| formula | case | method | remark | ΔE_TS relative to the clean surface (gas-phase reference for both) [eV] |
|---|---|---|---|---|
| conversion of adsorbed CH₃CH₂OH to adsorbed CH₂CH₂OH plus adsorbed hydrogen on Ru(0001) covered beforehand by 1.3 DMPD per nm² | 1.59 nm² cell, dmpd: 2,4-dimethylpentadienyl | rev-vdW-DF2 | this method missed its lab check on clean surfaces' barriers; the clean surface's cell may differ in width | 0.20 |
| CH₃CH₂OH* → CH₂CH₂OH* + H* over Mo(110) carrying 1.1 PhMe/nm² | A = 1.75 nm² | rev-vdW-DF2 | this method missed its lab check on clean surfaces' barriers; the clean surface's cell may differ in width | 0.18 |